Computed values

S on O's site near the interface of amorphous Al2O3 on monolayer MoS2, 6.6 Å into the amorphous Al2O3 from interface 1, at a site bonded to 3 Al
functional: HSE06+D3(BJ)
remark: one site in one model; a metastable level; includes a wider rearrangement of the stack; this method missed its lab check; includes rebonding
mass-weighted distortion ΔQ (+2/+1): 20.3 amu^½ Å

rutile germanium oxide, vanadium-for-Ge substitution, overall spin moment 1 μB when the defect charge is 0, 2 μB when it is -1
functional: DD-r²SCAN
total mass-weighted distortion ΔQ (0/-1): 0.90 amu^½ Å
peak atomic displacement for the 0/-1 charge-state pair: 0.07 Å

gallium(III) arsenide, complex formed by a S-for-As substitution and an As vacancy (SAs–VAs), overall spin moment 1 μB when the defect charge is +1, 0 μB when it is 0
functional: DFT-HSE06
remark: one charge is never the lowest (negative U)
total mass-weighted distortion ΔQ (+1/0): 10.97 amu^½ Å
peak atomic displacement for the +1/0 charge-state pair: 0.88 Å

4H-SiC (P63mc), F on C's site next to a vacancy of C, on the hexagonal site of C and the quasi-cubic site of C, net spin 0 μB at charge +1 and 1 μB at charge 0, in a metastable form at charge 0
functional: HISS
remark: it has rearranged away from the named sites
total mass-weighted distortion ΔQ (+1/0): 1.32 amu^½ Å
peak atomic displacement for the +1/0 charge-state pair: 0.12 Å

corundum (aluminium oxide), Ni interstitial (Ni<sub>i</sub>), overall spin moment 1 μB when the defect charge is +3, 2 μB when it is +2
functional: DFT-r2SCAN
total mass-weighted distortion ΔQ (+3/+2): 1.33 amu^½ Å
peak atomic displacement for the +3/+2 charge-state pair: 0.12 Å

beta-gallia (C2/m), Co-for-Ga substitution (CoGa), 6-fold O-coordinated Ga site, mean distance 2.00 Å, total magnetic moment 0 μB for q = 0 and 1 μB for q = -1, metastable configuration for q = -1
functional: DD-r²SCAN
remark: the spin is unsure; a lower electronic state was found
total mass-weighted distortion ΔQ (0/-1): 2.04 amu^½ Å
peak atomic displacement for the 0/-1 charge-state pair: 0.20 Å

beta-trisilicon tetranitride (P6<sub>3</sub>/m), complex formed by an Al-for-Si substitution and an O-for-N substitution (AlSi–ON), at the N site with 3 Si neighbors (average distance 1.73 Å), spin moment 0 μB in the 0 charge state and 1 μB in the -1 charge state
functional: HISS
remark: one charge is never the lowest (negative U)
total mass-weighted distortion ΔQ (0/-1): 5.83 amu^½ Å
peak atomic displacement for the 0/-1 charge-state pair: 1.04 Å

zinc-blende ZnS (F-43m), N on S's site, net spin 1 μB at charge +2 and 0 μB at charge +1
functional: DFT-r2SCAN
remark: it has rearranged away from the named sites; one charge would lose its carrier to a band
total mass-weighted distortion ΔQ (+2/+1): 6.34 amu^½ Å
peak atomic displacement for the +2/+1 charge-state pair: 0.59 Å

cubic yttrium(III) oxide, vanadium-for-Y substitution, at the Y site with 6 O neighbors (average distance 2.28 Å), spin moment 1 μB in the +3 charge state and 0 μB in the +2 charge state
functional: DD-r²SCAN
total mass-weighted distortion ΔQ (+3/+2): 3.17 amu^½ Å
peak atomic displacement for the +3/+2 charge-state pair: 0.22 Å

disilicon dinitride oxide (Cmc2<sub>1</sub>), Cu-for-Si substitution (CuSi), overall spin moment 3 μB when the defect charge is 0, 2 μB when it is -1
functional: DFT-r2SCAN
total mass-weighted distortion ΔQ (0/-1): 1.49 amu^½ Å
peak atomic displacement for the 0/-1 charge-state pair: 0.22 Å

O_i near the SiO<sub>2</sub>/4H-SiC(11-20) interface, depth 3.5 Å in amorphous SiO<sub>2</sub> measured from interface 1, bonds to 1 O and 1 Si in the +1 charge state and to 2 Si in the -2 state
functional: DFT-HSE06
remark: one site in one model; one charge is only metastable; not converged with the cell's size; this method missed its lab check; includes rebonding
mass-weighted distortion ΔQ (+1/0): 17.5 amu^½ Å

interstitial O near the interface of amorphous Al2O3 on amorphous InGaZn4O7, 0.3 Å into the amorphous Al2O3 from interface 2, bonded to 3 Al at charge 0, bonded to 3 Al at charge -2
functional: DFT-HSE06
remark: one site in one model; a metastable level; the defect moves or rebonds away from this site; not converged with the cell's size; this method missed its lab check; includes rebonding
mass-weighted distortion ΔQ (0/-1): 12.6 amu^½ Å

elemental silicon, complex formed by a C substitutional and the F interstitial (C<sub>Si</sub>–F<sub>i</sub>), overall spin moment 1 μB when the defect charge is 0, 0 μB when it is -1, metastable arrangement when it is -1
functional: DFT-r2SCAN
remark: one charge is never the lowest (negative U); one charge would lose its carrier to a band
total mass-weighted distortion ΔQ (0/-1): 1.88 amu^½ Å
peak atomic displacement for the 0/-1 charge-state pair: 0.30 Å

C (Fd-3m), W on C's site, net spin 1 μB at charge -1 and 0 μB at charge -2, in a metastable form at charge -1
functional: DFT-r2SCAN
total mass-weighted distortion ΔQ (-1/-2): 1.57 amu^½ Å
peak atomic displacement for the -1/-2 charge-state pair: 0.11 Å

ordered Hf<sub>0.5</sub>Zr<sub>0.5</sub>O<sub>2</sub> (Pc), Si-for-Hf substitution (SiHf), overall spin moment 0 μB when the defect charge is 0, 1 μB when it is -1, metastable arrangement when it is 0
functional: DFT-HSE06
total mass-weighted distortion ΔQ (0/-1): 5.12 amu^½ Å
peak atomic displacement for the 0/-1 charge-state pair: 0.49 Å

O_i close to the Ge(001)–Al<sub>2</sub>O<sub>3</sub> boundary, 0.1 Å into the amorphous Al2O3 from interface 2, the lower (001) face of Ge against Al2O3, bonded to 1 Al + 2 Ge at charge 0, bonded to 2 Ge at charge -2
functional: DFT-HSE06
remark: one site in one model; one charge is only metastable; includes a wider rearrangement of the stack; its rebonding leaves an atom further out short of a bond; the defect moves or rebonds away from this site; not converged with the cell's size; this method missed its lab check; includes rebonding
mass-weighted distortion ΔQ (0/-2): 28.9 amu^½ Å

magnesia, Pb-for-Mg substitution (PbMg), overall spin moment 1 μB when the defect charge is +1, 0 μB when it is 0
functional: HISS
total mass-weighted distortion ΔQ (+1/0): 1.09 amu^½ Å
peak atomic displacement for the +1/0 charge-state pair: 0.10 Å

an N vacancy near the interface of Si3N4 on GaN(1-100), 1.3 Å into the amorphous Si3N4 from interface 2, at a site bonded to 3 Si
functional: DFT-HSE06
remark: one site in one model; one charge is only metastable; not converged with the cell's size; this method missed its lab check; includes rebonding
mass-weighted distortion ΔQ (+1/-1): 5.9 amu^½ Å

wurtzite GaN (P63mc), Fe on Ga's site next to a vacancy of N, net spin 5 μB at charge +1 and 4 μB at charge 0
functional: HISS
total mass-weighted distortion ΔQ (+1/0): 1.53 amu^½ Å
peak atomic displacement for the +1/0 charge-state pair: 0.10 Å

H interstitial near the Al<sub>2</sub>O<sub>3</sub>/Al<sub>0.25</sub>Ga<sub>0.75</sub>N(0001) interface, 4.8 Å from interface 1 into the amorphous Al<sub>2</sub>O<sub>3</sub> layer, Ga-polar Al<sub>0.25</sub>Ga<sub>0.75</sub>N(0001) in contact with a-Al<sub>2</sub>O<sub>3</sub>, +1 charge state bonded to 1 O, -1 charge state bonded to 1 Al
functional: DFT-HSE06
remark: one site in one model; a metastable level; the H stays a proton, with its electrons on the stack's own atoms; this method missed its lab check; includes rebonding
mass-weighted distortion ΔQ (0/-1): 9.0 amu^½ Å

BN (F-43m), interstitial H, net spin 1 μB at charge 0 and 0 μB at charge -1, in a metastable form at charge 0
functional: DD-r²SCAN
total mass-weighted distortion ΔQ (0/-1): 1.44 amu^½ Å
peak atomic displacement for the 0/-1 charge-state pair: 0.40 Å

quartz (silicon dioxide) (P3<sub>2</sub>21), complex formed by a Mg-for-Si substitution and a P-for-Si substitution (MgSi–PSi), overall spin moment 1 μB when the defect charge is +2, 0 μB when it is +1
functional: DD-r²SCAN
remark: it has rearranged away from the named sites
total mass-weighted distortion ΔQ (+2/+1): 3.65 amu^½ Å
peak atomic displacement for the +2/+1 charge-state pair: 0.48 Å

N_O defect near the interface between amorphous HfO<sub>2</sub> and the amorphous SiO<sub>2</sub> beneath it, at a depth of 0.7 Å in amorphous HfO<sub>2</sub> from interface 1, with 1 Hf and 1 Si nearest neighbors
functional: DFT-HSE06
remark: one site in one model; this method missed its lab check; includes rebonding
mass-weighted distortion ΔQ (+1/-1): 15.0 amu^½ Å

wurtzite ZnO (P63mc), N on O's site next to interstitial H, net spin 1 μB at charge +3 and 0 μB at charge +2
functional: DFT-r2SCAN
remark: one charge is never the lowest (negative U); the pair isn't bound at some charges; one charge would lose its carrier to a band
total mass-weighted distortion ΔQ (+3/+2): 2.97 amu^½ Å
peak atomic displacement for the +3/+2 charge-state pair: 0.20 Å

baddeleyite-type hafnium dioxide, complex formed by a Sr-for-Hf substitution and the Li interstitial (Sr<sub>Hf</sub>–Li<sub>i</sub>), overall spin moment 0 μB when the defect charge is +1, 1 μB when it is 0
functional: DFT-HSE06
remark: one charge is never the lowest (negative U)
total mass-weighted distortion ΔQ (+1/0): 7.72 amu^½ Å
peak atomic displacement for the +1/0 charge-state pair: 1.50 Å

interstitial H near the interface of Al2SiO5 on GaN(0001), 5.0 Å into the amorphous Al2SiO5 from interface 1, the Ga face, (0001), of GaN against Al2SiO5, bonded to 1 O at charge +1, bonded to 1 Si at charge -1
functional: DFT-HSE06
remark: one site in one model; one charge is only metastable; this method missed its lab check; includes rebonding
mass-weighted distortion ΔQ (+1/-1): 17.1 amu^½ Å

c-indium sesquioxide, Cd-for-In substitution (CdIn), at the In site with 6 O neighbors (average distance 2.19 Å), spin moment 2 μB in the +1 charge state and 1 μB in the 0 charge state
functional: DFT-HSE06
remark: the same atoms are lower as another defect
total mass-weighted distortion ΔQ (+1/0): 2.69 amu^½ Å
peak atomic displacement for the +1/0 charge-state pair: 0.11 Å

interstitial O atom in the vicinity of the a-Al<sub>2</sub>O<sub>3</sub>/a-In<sub>3</sub>GaZn<sub>2</sub>O<sub>8</sub> interface, in amorphous Al<sub>2</sub>O<sub>3</sub>, 5.0 Å away from interface 2, relaxed coordination 2 × Al + 1 × O in charge state 0 and 3 × Al in charge state -2
functional: DFT-HSE06
remark: one site in one model; a metastable level; its depth differs with its charge; this method missed its lab check; includes rebonding
mass-weighted distortion ΔQ (0/-1): 9.9 amu^½ Å

indium gallium zinc oxide (P2/m), complex formed by an Al-for-Ga substitution and the F interstitial (Al<sub>Ga</sub>–F<sub>i</sub>), ordered cations, spin moment of 2 μB in the +1 charge state and 1 μB in the 0 charge state
functional: DFT-r2SCAN
remark: the same atoms are lower as another defect; one charge would lose its carrier to a band
total mass-weighted distortion ΔQ (+1/0): 3.71 amu^½ Å
peak atomic displacement for the +1/0 charge-state pair: 0.31 Å

rhombohedral perovskite lanthanum aluminum oxide, O vacancy (VO), overall spin moment 0 μB when the defect charge is +2, 1 μB when it is +1
functional: DFT-r2SCAN
total mass-weighted distortion ΔQ (+2/+1): 2.67 amu^½ Å
peak atomic displacement for the +2/+1 charge-state pair: 0.13 Å

Mg_Ga defect near the interface between amorphous HfO<sub>2</sub> and the amorphous InGa<sub>3</sub>Zn<sub>2</sub>O<sub>8</sub> beneath it, 0.5 Å from interface 2 in a-InGa<sub>3</sub>Zn<sub>2</sub>O<sub>8</sub>, coordinated by 4 O
functional: DFT-HSE06
remark: one site in one model; involves a charge at which the stack's own anions bond to each other; this method missed its lab check; includes rebonding
mass-weighted distortion ΔQ (+1/-1): 14.7 amu^½ Å

zinc telluride, Sn-for-Zn substitution (SnZn), overall spin moment 0 μB when the defect charge is +2, 1 μB when it is +1
functional: DFT-HSE06
total mass-weighted distortion ΔQ (+2/+1): 3.28 amu^½ Å
peak atomic displacement for the +2/+1 charge-state pair: 0.12 Å